| compound | space group | case | functional | remark | result |
|---|---|---|---|---|---|
| Sc6RuBi2 | P-62m | - | DFT-r2SCAN | the magnetic order is undecided | magnetic moment per atom 0.07 μ_B/atom |
| Tl2SeS | Fmmm | - | r2SCAN+rVV10 | - | shallow-donor binding energy in the hydrogenic effective-mass approximation 3.8 meV; effective donor Bohr radius aD 56.3 Å; effective static dielectric constant seen by a point charge 34.7 |
| HgZn3S4 | P-43m | - | the study of doping limits (r2SCAN+rVV10, against HSE06's band edges) | - | n-type doping limit below the CBM 0.30 eV; p-type Fermi-level pinning energy above the valence-band maximum -0.15 eV; doping limit (lesser of n-type and p-type) -0.15 eV |
| Mo3Rh4 | Cmcm | (010)-oriented surface, sites: 2 | RPA, on RPBE's structures | - | CO adsorption energy E_ads calculated within the random-phase approximation (RPA) -1.03 eV |
| orthorhombic Fe3B | Pnma | interstitial H | DFT-r2SCAN | - | binding energy of a single interstitial H atom -0.28 eV; relaxation volume of one H interstitial 1.5 Å³; H-induced change in net cell magnetic moment (one atom added) -0.18 μB; decrease in total magnetic moment on adding one H atom 0.18 μB |
| Pb2SnO4 | P42/mbc | - | r2SCAN+rVV10 | - | atomic volume 17.3 A^3/atom |
| CaIn2P2 | P63/mmc | - | DD-RSH-CAM with spin-orbit coupling | - | calculated energy band gap 1.17 eV |
| LaFeRhSi2 | P4/nmm | - | DFT-r2SCAN | - | shear modulus 76 GPa; Young's modulus 187 GPa |